Computed values

AlGaZnO$_4$ (space group Imma), biaxially strained by +3% in the (100) plane / DFT-r2SCAN / d$_{max}$ from O to its first coordination shell: 2.037 angstrom / out-of-plane strain ε$_⊥$ for the (100) orientation: -1.862 %
ordered Mg$_{0.5}$Zn$_{0.5}$O (space group Pmma), biaxially strained by +2% in the (100) plane / PBE+D3(BJ) / d$_{max}$ from O to its first coordination shell: 2.121 angstrom / out-of-plane strain ε$_⊥$ for the (100) orientation: -1.730 %
SiGeO4 (space group Cmmm) / DFT-PBEsol / d$_{max}$ from O to its first coordination shell: 1.925 angstrom
pseudobrookite Ti$_2$MgO$_5$, 9 GPa / DFT-PBEsol / d$_{max}$ from O to its first coordination shell: 2.151 angstrom / (V − V$_0$)/V$_0$: -4.691 %
CdSn5O6 (space group Pmm2), -4.5% biaxial strain in the (001) plane / PBE+D3(BJ) / d$_{max}$ from O to its first coordination shell: 2.642 angstrom / out-of-plane strain ε$_⊥$ for the (001) orientation: 2.191 %
layered Li2MnO3 (space group C2/m), -1.5% biaxial strain in the (001) plane / DFT (LDA) / d$_{max}$ from O to its first coordination shell: 2.079 angstrom / out-of-plane strain ε$_⊥$ for the (001) orientation: 0.706 %
Zn$_3$Ca$_2$O$_5$ (space group Immm), 16 GPa / DFT-PBE / d$_{max}$ from O to its first coordination shell: 2.039 angstrom / (V − V$_0$)/V$_0$: -11.08 %
TiLi$_4$O$_4$ (space group Cmcm) / DFT-PBEsol / d$_{max}$ from O to its first coordination shell: 2.141 angstrom
low clinoenstatite MgSiO$_3$, biaxially strained by -0.8% in the (010) plane / DFT-r2SCAN / d$_{max}$ from O to its first coordination shell: 1.679 angstrom / out-of-plane strain ε$_⊥$ for the (010) orientation: 0.621 %
Ta$_2$O$_5$ (space group Cmmm) / DFT-PBE / d$_{max}$ from O to its first coordination shell: 2.224 angstrom
TaNbO5 (space group P2/m), -0.5% biaxial strain in the (100) plane / DFT-r2SCAN / d$_{max}$ from O to its first coordination shell: 2.102 angstrom / out-of-plane strain ε$_⊥$ for the (100) orientation: 0.360 %
SiO$_2$ (space group C2/c), uniaxial strain ∥ [001]: +1.5% / DFT-PBE / d$_{max}$ from O to its first coordination shell: 1.627 angstrom
orthorhombic perovskite TiBaO$_3$, biaxially strained by +1% in the (001) plane / DFT-PBE / d$_{max}$ from O to its first coordination shell: 2.025 angstrom / out-of-plane strain ε$_⊥$ for the (001) orientation: -0.462 %
TiO$_2$-II, biaxially strained by +3% in the (010) plane / DFT-PBE / d$_{max}$ from O to its first coordination shell: 2.110 angstrom / out-of-plane strain ε$_⊥$ for the (010) orientation: -2.820 %
Ti2S3O (space group Amm2), -1.6% uniaxial strain along [010] / DFT-PBEsol / d$_{max}$ from O to its first coordination shell: 2.042 angstrom / mean transverse normal strain: 0.261 %
Nb$_2$HfPb$_3$O$_9$ (space group Cmmm), biaxially strained by -1% in the (100) plane / DFT (LDA) / d$_{max}$ from O to its first coordination shell: 2.054 angstrom / out-of-plane strain ε$_⊥$ for the (100) orientation: 1.247 %